ZnInGaO<sub>4</sub> in R3m, substitutional Pt impurity at the Ga site, ordered model, q = 0, 1 unpaired electron(s), direction-averaged | PBEsol (partly with r2SCAN force constants) + T-matrix and Boltzmann transport (remark: the same calculation in r2SCAN missed its lab check; leaves out scattering by the defect's spin or reorientation; the real, disordered material conducts heat much less well) | phononic thermal conductivity at 300 K with 1 × 10¹⁷ defects per cubic centimeter: 22.7 W/(m·K) | 300 K lattice thermal conductivity at a defect density of 1E18 cm-3: 22.5 W/(m·K) | lattice heat conductivity for 1 × 10¹⁹ defects per cubic centimeter at 300 K: 20.7 W/(m·K) | lattice heat conductivity for 1 × 10²⁰ defects per cubic centimetre at 300 K: 14.7 W/(m·K) | lattice part of the thermal conductivity at 300 K with 1 × 10²¹ defects per cm³: 7.08 W/(m·K)
monoclinic HfO<sub>2</sub> in P2<sub>1</sub>/c, substitutional Mg impurity at the Hf site, orientation-averaged, 1E20 defects/cm3, defect charge +1 e, 1 unpaired e⁻, free-carrier scattering not included | HSE06 (partly with r2SCAN force constants) + T-matrix and Boltzmann transport (remark: the same calculation in r2SCAN missed its lab check on dopants that give free carriers; the defect's scattering is probably a little low; leaves out scattering by the defect's spin or reorientation; the host's anharmonic force constants fit less well than usual) | κ<sub>L</sub> (300 K, defect IFC perturbation only): 8.74 W/(m·K)
wurtzite AlN in P6<sub>3</sub>mc, substitutional Co impurity at the Al site, 1 × 10^20 defects per cm^3, each with charge +1 and 5 unpaired electrons, no scattering by free carriers, mean over crystal directions | HSE06 (partly with r2SCAN force constants) + T-matrix and Boltzmann transport (remark: the same calculation in r2SCAN missed its lab check on dopants that give free carriers; leaves out scattering by the defect's spin or reorientation) | phonon thermal conductivity at 300 K with the defect's mass mismatch but unchanged force constants: 217 W/(m·K)
3C-SiC in F-43m, interstitial Cr, charge +1, 5 unpaired electrons, no free-carrier scattering, 1e20 defects/cm³ | r2SCAN + T-matrix and Boltzmann transport (remark: this method missed its lab check on dopants that give free carriers; the defect's scattering is probably a little low; leaves out scattering by the defect's spin or reorientation; may not be converged in the phonon mesh) | lattice thermal conductivity at 300 K with defect scattering from force-constant changes only (defect mass neglected): 306 W/(m·K)
beta-Ga<sub>2</sub>O<sub>3</sub>, substitutional Sr impurity at the Ga site, octahedral Ga site, -1 charge state, free-carrier scattering neglected, defect concentration 1×10²⁰ cm⁻³, directionally averaged | PBEsol (partly with r2SCAN force constants) + T-matrix and Boltzmann transport (remark: the same calculation in r2SCAN missed its lab check on dopants that give free carriers; the defect's scattering is probably a little low) | κ<sub>L</sub> (300 K, defect IFC perturbation only): 13.0 W/(m·K)
beta-Si<sub>3</sub>N<sub>4</sub>, substitutional H impurity at the N site, H_N on the 2c site (3-fold axis), q = -2, relaxed to H_i beside V_N, phonon–carrier scattering neglected, 1e20 cm^-3, directional average | PBEsol (partly with r2SCAN force constants) + T-matrix and Boltzmann transport (remark: the same calculation in r2SCAN missed its lab check on dopants that give free carriers; this method makes the pure crystal's conductivity far too high; rough, as an atom is too loosely held to be harmonic) | phonon thermal conductivity at 300 K with the defect's mass mismatch but unchanged force constants: 153 W/(m·K)
c-BAs, Ti at an interstitial site, charge state +1, 3 unpaired electrons, free-carrier scattering neglected, defect concentration 1 × 10²⁰ cm⁻³ | r2SCAN + T-matrix and Boltzmann transport (remark: this method missed its lab check on dopants that give free carriers; leaves out scattering by the defect's spin or reorientation) | lattice thermal conductivity at 300 K with defect scattering from force-constant changes only (defect mass neglected): 133 W/(m·K)
zinc-blende ZnSe in F-43m, substitutional H impurity at the Se site, 1×10²⁰ cm⁻³ defects in the +1 charge state, H displaced from the lattice site on relaxation, without phonon–carrier scattering | PBEsol (partly with r2SCAN force constants) + T-matrix and Boltzmann transport (remark: the same calculation in r2SCAN missed its lab check on dopants that give free carriers; the defect's scattering is probably a little low) | κ<sub>ph</sub> at 300 K for a 20 nm phonon-boundary scattering length: 2.80 W/(m·K) | κ<sub>ph</sub> at 300 K for a 100 nm phonon-boundary scattering length: 4.50 W/(m·K) | κ<sub>ph</sub> at 300 K for a 1000 nm phonon-boundary scattering length: 6.77 W/(m·K)
MgO in Fm-3m, Pb on Mg's site, charge +2, no free-carrier scattering, 1e20 defects/cm³ | r2SCAN + T-matrix and Boltzmann transport (remark: this method missed its lab check on dopants that give free carriers) | phonon thermal conductivity at 300 K with the defect's mass mismatch but unchanged force constants: 41.3 W/(m·K)
tetragonal rutile SnO<sub>2</sub>, substitutional Co impurity at the Sn site, charge q = 0, spin moment 1 μ<sub>B</sub>, n<sub>def</sub> = 1×10²⁰ cm⁻³, orientationally averaged | HSE06 (partly with r2SCAN force constants) + T-matrix and Boltzmann transport (remark: the same calculation in r2SCAN missed its lab check; leaves out scattering by the defect's spin or reorientation) | phonon thermal conductivity at 300 K with the defect's mass mismatch but unchanged force constants: 43.6 W/(m·K) | κ<sub>L</sub> (300 K, defect IFC perturbation only): 41.7 W/(m·K)
wurtzite GaN, substitutional Re impurity at the Ga site, 1 × 10^20 defects per cm^3, each with charge +2 and 2 unpaired electrons, no scattering by free carriers, mean over crystal directions | PBEsol (partly with r2SCAN force constants) + T-matrix and Boltzmann transport (remark: the same calculation in r2SCAN missed its lab check on dopants that give free carriers; the defect's scattering is probably a little low; leaves out scattering by the defect's spin or reorientation; from a small supercell, whose images affect the defect strongly) | κ<sub>ph</sub> at 300 K for a 20 nm phonon-boundary scattering length: 14.5 W/(m·K) | κ<sub>ph</sub> at 300 K for a 100 nm phonon-boundary scattering length: 28.1 W/(m·K) | κ<sub>ph</sub> at 300 K for a 1000 nm phonon-boundary scattering length: 46.2 W/(m·K)
cubic BP, C at an interstitial site, N<sub>defect</sub> = 1E+20 cm-3, zero defect charge | HSE06 (partly with r2SCAN force constants) + T-matrix and Boltzmann transport (remark: the same calculation in r2SCAN missed its lab check; from a small supercell, whose images affect the defect strongly) | lattice thermal conductivity at 300 K with defect scattering from force-constant changes only (defect mass neglected): 140 W/(m·K)
α-Ge, substitutional Ir, q = -1, defect density 1×10²⁰ cm⁻³, without phonon-carrier scattering | HSE06 (partly with r2SCAN force constants) + T-matrix and Boltzmann transport (remark: the same calculation in r2SCAN missed its lab check on dopants that give free carriers; rough, as its electronic state depends on the k-points; rough, as an atom is too loosely held to be harmonic; the force constants are rough) | phonon thermal conductivity at 300 K with the defect's mass mismatch but unchanged force constants: 43.8 W/(m·K) | κ<sub>L</sub> (300 K, defect IFC perturbation only): 22.1 W/(m·K)
AlSb in F-43m, Cl on Sb's site, neutral, Cl relaxed off the site, like an interstitial beside a vacancy | PBEsol (partly with r2SCAN force constants) + T-matrix and Boltzmann transport (remark: the same calculation in r2SCAN missed its lab check; rough, as a distortion around the defect is nearly unstable) | phononic thermal conductivity at 300 K with 1 × 10¹⁷ defects per cubic centimeter: 40.6 W/(m·K) | 300 K lattice thermal conductivity at a defect density of 1E18 cm-3: 38.9 W/(m·K) | lattice heat conductivity for 1 × 10¹⁹ defects per cubic centimeter at 300 K: 29.6 W/(m·K) | lattice heat conductivity for 1 × 10²⁰ defects per cubic centimetre at 300 K: 13.2 W/(m·K) | lattice part of the thermal conductivity at 300 K with 1 × 10²¹ defects per cm³: 4.44 W/(m·K)
wurtzite ZnO, substitutional Pd impurity at the Zn site, 1 × 10^20 defects per cm^3, each with charge +1 and 3 unpaired electrons, no scattering by free carriers, mean over crystal directions | PBEsol (partly with r2SCAN force constants) + T-matrix and Boltzmann transport (remark: the same calculation in r2SCAN missed its lab check on dopants that give free carriers; leaves out scattering by the defect's spin or reorientation) | phonon thermal conductivity at 300 K with the defect's mass mismatch but unchanged force constants: 41.4 W/(m·K)
wurtzite BeO in P6<sub>3</sub>mc, N at an interstitial site, charge state -1, free-carrier scattering neglected, defect concentration 1 × 10²⁰ cm⁻³, directionally averaged | r2SCAN + T-matrix and Boltzmann transport (remark: this method missed its lab check on dopants that give free carriers; the defect's scattering is probably a little low) | lattice thermal conductivity at 300 K with defect scattering from force-constant changes only (defect mass neglected): 159 W/(m·K)